Relaxed structures from a DFT study of interstitial Al at the Si core of the Lomer edge dislocation in SiC (F-43m)

They can include metastable forms and reference structures, such as a clean host or a free molecule. Learned potentials proposed many of the starting structures, and made any amorphous part.

The defect in the dipole's cell (AlC280Si280, charge +3), relaxed in r2SCAN:
561
Lattice="15.3561 -15.482 -1.5404 15.3562 15.482 1.5401 0 0 12.3218" pbc="T T T"
Si 15.284 -13.82 0.003
C 16.934 -12.717 0.001
C 13.899 -12.647 0.001
Si 15.736 -9.391 0.002
Si 18.81 -9.427 0.005
Si 12.73 -9.316 0.002
Si 9.725 -9.205 0.002
C 14.269 -8.258 0.002
C 17.304 -8.297 0.002
C 20.418 -8.342 0.006
C 8.185 -8.188 0.002
C 11.265 -8.2 0.002
Si 6.646 -5.164 0.002
Si 9.726 -5.167 0.002
Si 12.741 -5.079 0.001
Si 15.744 -4.997 0.002
Si 18.829 -4.949 0.002
Si 21.969 -4.877 0.002
Si 25.117 -4.877 0.002
C 8.187 -4.167 0.001
C 11.198 -4.056 0.001
C 5.179 -4.048 0.002
C 14.174 -3.914 0.001
C 17.224 -3.865 0.002
C 20.345 -3.793 0.002
C 26.741 -3.793 0.001
C 23.543 -3.694 0.001
Si 6.956 -1.084 0.001
Si 9.422 -1.112 0.001
Si 12.328 -0.757 0.001
Si 4.088 -0.717 0.001
Si 1.085 -0.594 0.001
Si 15.306 -0.607 0.001
Si 18.381 -0.522 0.001
Si 28.712 -0.519 0.001
Si 21.561 -0.365 0.001
Si 25.529 -0.364 0.001
C 15.05 -14.905 1.542
Si 14.06 -11.561 1.542
Si 17.101 -11.625 1.545
C 15.652 -10.482 1.542
C 18.742 -10.548 1.544
C 12.669 -10.368 1.542
Si 8.185 -7.183 1.542
Si 11.27 -7.186 1.542
Si 14.285 -7.195 1.543
Si 17.323 -7.189 1.544
Si 20.431 -7.194 1.546
Si 23.541 -7.199 1.545
C 6.64 -6.167 1.542
C 9.731 -6.169 1.543
C 12.775 -6.114 1.543
C 15.788 -6.082 1.543
C 18.867 -6.074 1.544
C 21.988 -6.036 1.543
Si 8.186 -3.184 1.544
Si 5.24 -3.021 1.544
Si 11.139 -3.035 1.546
Si 14.076 -2.848 1.546
Si 17.12 -2.769 1.543
Si 20.269 -2.669 1.542
Si 26.821 -2.668 1.542
Si 23.545 -2.536 1.542
C 6.778 -2.032 1.546
C 9.607 -2.045 1.549
C 3.92 -1.761 1.546
C 15.483 -1.681 1.544
C 18.573 -1.615 1.542
C 28.516 -1.613 1.542
C 21.779 -1.481 1.542
C 25.309 -1.481 1.542
Si 2.985 1.6 1.548
Si 13.413 1.581 1.55
Si 16.451 1.658 1.543
Si 19.453 1.758 1.542
Si 27.635 1.759 1.542
Si 22.256 2.088 1.542
Si 24.829 2.088 1.542
C 8.033 2.44 1.491
C 4.697 2.684 1.544
C 11.676 2.677 1.544
C 14.796 2.763 1.541
C 17.83 2.834 1.541
C 20.705 3.053 1.541
C 26.38 3.053 1.541
C 23.542 3.326 1.541
Si 9.748 5.963 1.549
Si 12.907 6.05 1.545
Si 15.988 6.092 1.543
Si 18.996 6.167 1.542
Si 22.001 6.277 1.542
C 8.18 7.113 1.543
C 11.294 7.126 1.542
C 14.417 7.18 1.542
C 17.456 7.224 1.542
C 20.461 7.282 1.542
Si 18.991 10.41 1.542
Si 12.901 10.532 1.542
Si 15.988 10.49 1.542
C 14.507 11.619 1.542
C 17.56 11.575 1.542
C 12.467 -1.779 1.551
Si 10.44 1.364 1.595
Si 6.053 1.457 1.595
Si 6.599 5.982 1.554
Si 15.296 -13.819 3.082
C 16.955 -12.72 3.082
C 13.906 -12.648 3.082
Si 15.739 -9.392 3.083
Si 18.817 -9.432 3.085
Si 12.731 -9.316 3.082
Si 9.725 -9.206 3.082
C 20.429 -8.354 3.082
C 14.271 -8.259 3.082
C 17.308 -8.3 3.083
C 8.185 -8.188 3.082
C 11.265 -8.201 3.082
Si 6.647 -5.16 3.083
Si 9.724 -5.163 3.084
Si 12.739 -5.076 3.084
Si 15.742 -4.995 3.084
Si 18.828 -4.949 3.084
Si 21.97 -4.877 3.083
Si 25.117 -4.878 3.083
C 8.186 -4.165 3.083
C 11.196 -4.055 3.084
C 5.18 -4.047 3.082
C 14.171 -3.913 3.086
C 17.223 -3.864 3.084
C 20.345 -3.793 3.083
C 26.742 -3.793 3.082
C 23.544 -3.695 3.082
Si 7.03 -1.019 3.09
Si 9.346 -1.036 3.092
Si 4.137 -0.685 3.093
Si 12.257 -0.709 3.1
Si 1.097 -0.587 3.085
Si 15.286 -0.595 3.086
Si 18.375 -0.519 3.083
Si 28.715 -0.517 3.082
Si 21.559 -0.364 3.082
Si 25.529 -0.364 3.082
C 10.532 0.349 3.107
C 5.862 0.377 3.092
C 2.775 0.516 3.083
C 13.605 0.506 3.085
C 16.682 0.574 3.082
C 19.771 0.674 3.082
C 27.316 0.674 3.082
C 22.726 1.071 3.082
C 24.359 1.071 3.082
Si 8.163 3.586 3.095
Si 4.873 3.783 3.096
Si 11.487 3.778 3.1
Si 14.624 3.857 3.087
Si 17.667 3.922 3.083
Si 20.612 4.103 3.082
Si 26.472 4.103 3.082
Si 23.542 4.289 3.082
C 6.583 4.781 3.076
C 9.771 4.763 3.068
C 12.978 4.927 3.083
C 16.073 4.998 3.082
C 19.057 5.114 3.082
C 22.013 5.275 3.082
C 25.07 5.275 3.082
Si 11.292 8.282 3.084
Si 14.403 8.292 3.083
Si 17.443 8.29 3.082
Si 20.457 8.298 3.082
C 9.74 9.444 3.083
C 12.859 9.404 3.082
C 15.94 9.401 3.082
C 18.954 9.371 3.082
Si 17.665 12.649 3.084
Si 14.616 12.718 3.083
C 16.253 13.809 3.083
C 15.055 -14.905 4.622
Si 14.064 -11.561 4.622
Si 17.109 -11.626 4.622
C 18.752 -10.556 4.622
C 15.656 -10.484 4.622
C 12.671 -10.369 4.622
Si 8.185 -7.181 4.623
Si 11.269 -7.185 4.623
Si 14.285 -7.195 4.622
Si 17.324 -7.19 4.622
Si 20.435 -7.2 4.622
Si 23.542 -7.205 4.622
C 6.64 -6.166 4.623
C 9.73 -6.168 4.623
C 12.774 -6.114 4.623
C 15.788 -6.082 4.623
C 18.869 -6.077 4.622
C 21.989 -6.039 4.622
Si 8.185 -3.167 4.624
Si 5.245 -3.009 4.623
Si 11.129 -3.019 4.625
Si 14.061 -2.834 4.627
Si 17.113 -2.764 4.623
Si 20.266 -2.667 4.622
Si 26.822 -2.667 4.622
Si 23.544 -2.536 4.622
C 6.77 -2.033 4.619
C 9.607 -2.041 4.622
C 3.919 -1.758 4.625
C 12.46 -1.77 4.63
C 15.477 -1.676 4.624
C 18.569 -1.614 4.622
C 28.518 -1.613 4.622
C 21.777 -1.481 4.622
C 25.31 -1.481 4.622
Si 6.209 1.446 4.633
Si 10.158 1.446 4.635
Si 3.023 1.601 4.625
Si 13.35 1.597 4.627
Si 16.434 1.661 4.623
Si 19.447 1.759 4.622
Si 27.639 1.759 4.622
Si 22.255 2.088 4.622
Si 24.83 2.087 4.622
C 8.184 2.401 4.612
C 4.765 2.662 4.622
C 11.605 2.656 4.622
C 14.772 2.759 4.622
C 17.821 2.833 4.622
C 20.702 3.053 4.622
C 26.382 3.052 4.622
C 23.542 3.325 4.622
Si 9.748 5.947 4.623
Si 6.616 5.953 4.626
Si 12.908 6.047 4.625
Si 15.988 6.091 4.623
Si 18.996 6.167 4.623
Si 22.001 6.277 4.622
C 8.185 7.105 4.62
C 11.294 7.121 4.62
C 14.418 7.18 4.623
C 17.457 7.224 4.622
C 20.462 7.282 4.622
Si 18.992 10.413 4.622
Si 12.901 10.532 4.623
Si 15.99 10.491 4.623
C 14.508 11.619 4.623
C 17.561 11.576 4.624
Si 15.296 -13.819 6.162
C 16.955 -12.72 6.162
C 13.906 -12.648 6.162
Si 15.739 -9.392 6.161
Si 18.817 -9.432 6.159
Si 12.731 -9.316 6.162
Si 9.725 -9.205 6.162
C 20.429 -8.354 6.162
C 14.27 -8.259 6.162
C 17.308 -8.3 6.161
C 8.185 -8.188 6.162
C 11.265 -8.201 6.162
Si 6.646 -5.156 6.162
Si 9.723 -5.159 6.162
Si 12.737 -5.073 6.162
Si 15.74 -4.993 6.162
Si 18.827 -4.948 6.161
Si 21.969 -4.877 6.161
Si 25.117 -4.878 6.161
C 8.185 -4.163 6.162
C 11.196 -4.054 6.162
C 5.179 -4.047 6.162
C 14.171 -3.912 6.162
C 17.221 -3.863 6.162
C 20.344 -3.792 6.162
C 26.742 -3.793 6.162
C 23.543 -3.694 6.162
Si 7.035 -1.027 6.162
Si 9.336 -1.031 6.162
Si 4.157 -0.676 6.162
Si 12.216 -0.681 6.162
Si 1.105 -0.585 6.162
Si 15.27 -0.589 6.162
Si 18.369 -0.518 6.162
Si 28.718 -0.516 6.162
Si 21.557 -0.364 6.162
Si 25.53 -0.363 6.162
C 5.887 0.382 6.162
C 10.483 0.379 6.162
C 2.785 0.517 6.162
C 13.586 0.512 6.162
C 16.673 0.575 6.162
C 19.767 0.674 6.162
C 27.318 0.674 6.162
C 22.725 1.071 6.162
C 24.359 1.071 6.162
Si 8.185 3.585 6.162
Si 4.893 3.772 6.162
Si 11.476 3.77 6.162
Si 14.618 3.855 6.162
Si 17.664 3.921 6.162
Si 20.611 4.103 6.162
Si 26.473 4.102 6.162
Si 23.542 4.289 6.162
C 6.593 4.779 6.162
C 9.777 4.776 6.162
C 12.974 4.922 6.162
C 16.071 4.997 6.162
C 19.056 5.113 6.162
C 22.013 5.275 6.162
C 25.07 5.274 6.162
Si 11.29 8.278 6.162
Si 14.404 8.292 6.162
Si 17.444 8.291 6.162
Si 20.458 8.299 6.163
C 9.74 9.442 6.162
C 12.858 9.402 6.162
C 15.941 9.401 6.163
C 18.955 9.373 6.162
Si 14.62 12.721 6.163
Si 17.674 12.657 6.165
C 16.255 13.81 6.163
C 15.05 -14.905 7.702
Si 14.06 -11.561 7.702
Si 17.101 -11.625 7.699
C 15.652 -10.482 7.702
C 18.742 -10.548 7.699
C 12.669 -10.368 7.702
Si 8.184 -7.181 7.702
Si 11.268 -7.185 7.702
Si 14.284 -7.194 7.701
Si 17.323 -7.189 7.7
Si 20.43 -7.194 7.697
Si 23.541 -7.199 7.699
C 6.64 -6.166 7.702
C 9.73 -6.168 7.702
C 12.774 -6.114 7.702
C 15.787 -6.082 7.701
C 18.866 -6.074 7.7
C 21.987 -6.036 7.701
Si 8.185 -3.167 7.701
Si 5.245 -3.009 7.701
Si 11.129 -3.019 7.699
Si 14.061 -2.834 7.698
Si 17.113 -2.765 7.701
Si 20.266 -2.667 7.701
Si 26.822 -2.667 7.702
Si 23.544 -2.536 7.702
C 6.77 -2.033 7.706
C 9.607 -2.041 7.702
C 3.919 -1.758 7.7
C 12.46 -1.77 7.694
C 15.477 -1.677 7.7
C 18.569 -1.614 7.702
C 28.518 -1.613 7.702
C 21.777 -1.481 7.702
C 25.31 -1.481 7.702
Si 6.209 1.445 7.691
Si 10.158 1.446 7.69
Si 3.023 1.601 7.699
Si 13.35 1.597 7.698
Si 16.434 1.661 7.702
Si 19.447 1.759 7.702
Si 27.639 1.759 7.702
Si 22.255 2.088 7.702
Si 24.83 2.087 7.702
C 8.184 2.401 7.713
C 4.764 2.662 7.702
C 11.605 2.656 7.703
C 14.772 2.759 7.703
C 17.821 2.833 7.702
C 20.702 3.053 7.702
C 26.382 3.052 7.702
C 23.542 3.325 7.702
Si 9.748 5.947 7.701
Si 6.616 5.953 7.699
Si 12.908 6.047 7.7
Si 15.988 6.091 7.701
Si 18.996 6.167 7.702
Si 22.001 6.277 7.702
C 8.185 7.105 7.704
C 11.294 7.121 7.705
C 14.418 7.18 7.702
C 17.457 7.224 7.702
C 20.462 7.282 7.702
Si 18.993 10.415 7.702
Si 12.902 10.533 7.702
Si 15.991 10.493 7.702
C 14.508 11.62 7.702
C 17.561 11.577 7.703
Si 15.284 -13.82 9.241
C 16.934 -12.717 9.243
C 13.899 -12.647 9.243
Si 15.736 -9.391 9.241
Si 18.81 -9.427 9.238
Si 12.73 -9.316 9.242
Si 9.725 -9.205 9.242
C 14.268 -8.258 9.242
C 17.304 -8.298 9.241
C 20.418 -8.342 9.238
C 8.185 -8.188 9.242
C 11.264 -8.2 9.242
Si 6.646 -5.161 9.241
Si 9.724 -5.163 9.241
Si 12.739 -5.076 9.241
Si 15.742 -4.996 9.24
Si 18.828 -4.949 9.241
Si 21.969 -4.876 9.241
Si 25.117 -4.877 9.242
C 8.186 -4.165 9.242
C 11.196 -4.055 9.24
C 5.18 -4.048 9.243
C 14.171 -3.913 9.238
C 17.222 -3.864 9.241
C 20.344 -3.793 9.242
C 26.742 -3.793 9.242
C 23.543 -3.694 9.242
Si 7.03 -1.019 9.234
Si 9.346 -1.036 9.232
Si 4.137 -0.685 9.232
Si 12.257 -0.709 9.224
Si 1.097 -0.587 9.24
Si 15.286 -0.596 9.238
Si 18.375 -0.52 9.242
Si 28.715 -0.517 9.242
Si 21.559 -0.365 9.242
Si 25.529 -0.364 9.242
C 10.532 0.349 9.218
C 5.862 0.377 9.232
C 2.775 0.516 9.242
C 13.605 0.506 9.239
C 16.682 0.574 9.242
C 19.771 0.673 9.242
C 27.316 0.674 9.242
C 22.726 1.071 9.243
C 24.359 1.071 9.243
Si 8.163 3.586 9.229
Si 4.873 3.783 9.229
Si 11.487 3.778 9.225
Si 14.624 3.857 9.238
Si 17.667 3.922 9.242
Si 20.612 4.103 9.242
Si 26.472 4.103 9.242
Si 23.542 4.289 9.242
C 6.583 4.781 9.249
C 12.978 4.927 9.241
C 16.073 4.998 9.242
C 19.057 5.114 9.242
C 22.013 5.275 9.242
C 25.07 5.275 9.242
Si 11.292 8.282 9.241
Si 14.404 8.292 9.242
Si 17.444 8.291 9.242
Si 20.458 8.299 9.242
C 9.74 9.444 9.242
C 12.859 9.404 9.242
C 15.941 9.401 9.242
C 18.955 9.372 9.242
Si 14.62 12.721 9.242
Si 17.674 12.657 9.24
C 16.255 13.81 9.242
C 9.771 4.763 9.257
Si 10.442 1.363 10.729
Si 6.053 1.457 10.729
C 15.047 -14.905 10.783
Si 14.057 -11.56 10.783
Si 17.093 -11.623 10.783
C 15.647 -10.48 10.783
C 18.732 -10.543 10.783
C 12.667 -10.367 10.783
Si 8.185 -7.183 10.783
Si 11.269 -7.186 10.782
Si 14.285 -7.195 10.782
Si 17.322 -7.189 10.782
Si 20.43 -7.193 10.783
Si 23.539 -7.197 10.783
C 6.64 -6.167 10.782
C 9.731 -6.169 10.782
C 12.774 -6.114 10.782
C 15.787 -6.082 10.782
C 18.866 -6.074 10.782
C 21.987 -6.036 10.783
Si 8.186 -3.184 10.781
Si 5.24 -3.021 10.781
Si 11.139 -3.035 10.779
Si 14.076 -2.848 10.778
Si 17.12 -2.769 10.781
Si 20.269 -2.669 10.782
Si 26.82 -2.667 10.783
Si 23.545 -2.536 10.783
C 6.778 -2.032 10.779
C 9.607 -2.045 10.775
C 3.92 -1.761 10.779
C 12.467 -1.78 10.774
C 15.483 -1.681 10.781
C 18.573 -1.616 10.782
C 28.516 -1.613 10.782
C 21.779 -1.482 10.783
C 25.309 -1.481 10.783
Si 2.985 1.6 10.776
Si 13.413 1.581 10.775
Si 16.452 1.658 10.781
Si 19.453 1.758 10.782
Si 27.635 1.759 10.782
Si 22.256 2.088 10.783
Si 24.829 2.088 10.783
C 8.031 2.441 10.834
C 4.697 2.684 10.781
C 11.677 2.678 10.781
C 14.797 2.763 10.783
C 17.83 2.834 10.783
C 20.705 3.053 10.783
C 26.38 3.053 10.783
C 23.542 3.326 10.783
Si 6.599 5.982 10.77
Si 9.748 5.963 10.776
Si 12.907 6.05 10.78
Si 15.989 6.092 10.782
Si 18.996 6.167 10.782
Si 22.001 6.277 10.782
C 8.18 7.113 10.781
C 11.295 7.126 10.783
C 14.417 7.18 10.783
C 17.457 7.224 10.782
C 20.462 7.282 10.782
Si 18.992 10.413 10.783
Si 12.901 10.533 10.782
Si 15.99 10.491 10.782
C 14.508 11.619 10.782
C 17.561 11.576 10.781
C 5.92 0.427 12.323
C 10.501 0.38 12.323
C 2.775 0.522 12.323
C 13.613 0.507 12.323
C 16.688 0.574 12.323
C 19.774 0.673 12.323
C 27.314 0.674 12.323
C 22.727 1.071 12.323
C 24.359 1.071 12.323
Al 8.218 1.155 12.323
Si 8.11 3.741 12.323
Si 4.853 3.79 12.323
Si 11.489 3.78 12.323
Si 14.628 3.857 12.323
Si 17.669 3.922 12.323
Si 20.612 4.103 12.323
Si 26.47 4.103 12.323
Si 23.541 4.29 12.323
C 6.545 4.836 12.323
C 9.764 4.785 12.323
C 12.974 4.929 12.323
C 16.074 5 12.323
C 19.057 5.115 12.323
C 22.013 5.276 12.323
C 25.069 5.275 12.323
Si 11.291 8.283 12.323
Si 14.403 8.292 12.323
Si 17.443 8.29 12.323
Si 20.457 8.298 12.323
C 9.739 9.445 12.323
C 12.858 9.404 12.323
C 15.94 9.401 12.323
C 18.954 9.371 12.323
Si 17.665 12.649 12.321
Si 14.616 12.718 12.322
C 16.253 13.809 12.322
